DFT results

Crystal & Symmetry & Method & Lowest optical phonon at the zone centre (negative if imaginary) [cm⁻¹] \\
\hline
Hf2RhNi & P4/mmm, No. 123 & optB86b-vdW & 78.02 \\